AuSbSSe in #38 by PBE → N(E) within ~0.2 eV of EF 0.237 states/eV per atom, average Fermi velocity 8.141 10⁵ m/s
MnZn₃ in #123, biaxially strained by -0.8% in the (001) plane by LDA → net magnetization 0.00 μ_B/atom